According to PBE, the (010) surface of HfTiO4 [P21/m] (3.6 Å film) has a surface energy σ of 0.43 J m-2. According to PBE, HfO10SnW2 [Cm, monoclinic] has a mean atomic volume of 13.9 A^3/atom. According to PBEsol, the (0 1 0) H4HfZr surface [C2/m, monoclinic] (d_slab = 5.3 Å) has a surface energy σ of 2.16 J m-2. At the PBEsol level, the (0 1 0) CHfN2Ti2 surface [Immm, orthorhombic] (d_slab = 8.9 Å) (remark: doubtful: it includes the strain energy of another functional's geometry) shows a surface energy σ of 1.57 J m-2. At the PBE level, a neutral Ge-on-Si antisite defect (site 4 of 4) in GeSi [P3m1, trigonal] (32-atom supercell) shows a calculated widest band gap in the vicinity of the Fermi level of 0.229 eV and a calculated energy of the lowest unoccupied state relative to the highest occupied state of 0.229 eV. In experiments on Si0.5Ge0.5 (alloy, amorphous), the optical gap is 1.45 eV (film, hydrogenated a-Si,Ge:H, about 50 at.% Ge, glow discharge, Tauc plot). According to LDA, a P-on-C substitution (next to 4 Nb and 2 Ta) in C3NbTa2 [I4/mmm, tetragonal] (site fraction 1/15) (remark: doubtful: it includes the strain energy of another functional's geometry) has an energy of substitution of 1.68 eV. According to RPBE, the (1 0 0) Al5As4P surface [Imm2, orthorhombic] (d_slab = 8.0 Å) has an electron affinity of 3.92 eV. At the LDA level, CaMgSe2 [P4/mmm, tetragonal] shows a Debye temperature from elastic constants of 363.6 K and a formation energy referenced to the Fm-3m phases of MgSe and CaSe of 49.19 meV atom⁻¹. According to rev-vdW-DF2, a neutral Mo vacancy in WMoS2Se2 [P3m1] (24-atom cell) (remark: doubtful: the moment doesn't fit the electron count, so bands are partly filled on this k-mesh) has a calculated energy of the lowest unoccupied state relative to the highest occupied state of 0.000 eV. According to PBE+D3(BJ), an As-on-Se substitution (next to 3 Mo) in MoSe4W [P-6m2, hexagonal] (site fraction 1/16) has an energy of substitution of 1.42 eV. According to r2SCAN, a B-on-N substitution (site 1 of 2) in C2N3Ti5 [C2/m, monoclinic] (4.76% B-doped) has an electronic DOS in a window of about ±0.4 eV centered on the Fermi energy of 0.312 states/eV per atom. At the PBE level, LaOS [Cmce, orthorhombic] shows a formation energy per atom of -2.66 eV atom⁻¹. According to r2SCAN, the (11-20) FeNaO2 surface [R-3m, rhombohedral] (d_slab = 5.7 Å) (remark: doubtful) has a VBM depth below vacuum of 3.75 eV. At the PBEsol level, the (1 1 1) L12 Ir3V surface (d_slab = 4.4 Å) shows an electronic DOS in a window of about ±0.2 eV centered on the Fermi energy of 1.256 states/eV per atom. According to SevenNet-0 (machine-learned potential), a neutral Si vacancy (next to 4 Sn) in Si2Sn3 [R-3m, rhombohedral] (30-atom simulation cell, Sn-rich chemical potentials) has an energy of formation of 0.19 eV. At the PBEsol level, an Al-on-Be substitution in BeGeP2 [I-42d, tetragonal] (site fraction 1/8) shows an energy of substitution of 0.59 eV. According to PET-OMat-S+D3(BJ) (machine-learned potential), a two-dimensional (2D) nanosheet of BiSbSeTe2 [R3m, rhombohedral] (2 layers thick) has an energy of cleavage of 0.40 J m-2. At the HSE03 level, a two-dimensional (2D) nanosheet of BiSbSe2Te shows a calculated widest band gap in the vicinity of the Fermi level of 1.199 eV and a calculated energy of the lowest unoccupied state relative to the highest occupied state of 1.199 eV. According to r2SCAN, chalcopyrite As2MgSi has a formation energy per atom of -0.42 eV atom⁻¹. At the PBE level, a two-dimensional (2D) nanosheet of 1T-PtSe2 (5 layers thick) shows an electronic DOS in a window of about ±0.2 eV centered on the Fermi energy of 0.197 states/eV per atom. At the AM05 level, the (1 1 0) C2TaTi surface [P4/mmm, tetragonal] (d_slab = 6.6 Å) shows an electronic DOS in a window of about ±0.2 eV centered on the Fermi energy of 0.243 states/eV per atom. At the PBEsol level, CoRh [P-6m2, hexagonal] shows a cell length a of 2.623 angstrom, a c of 4.140 angstrom, a calculated density of 10.89 g/cm^3, an average nearest-neighbor distance of 2.565 angstrom and a smallest interatomic separation of 2.565 angstrom. At the PBE+D3(BJ) level, a Cl-on-Se substitution (site 2 of 7) in Pt3SSe7Ti [Pm, monoclinic] (site fraction 1/14) shows an energy of substitution of 0.55 eV. At the PBE level, the (100) surface of AuGa [Pnma] (6.2 Å film) shows an average nearest-neighbor distance of 2.644 angstrom, a film thickness t from the outermost nuclear positions of 5.072 angstrom and a smallest interatomic separation of 2.638 angstrom.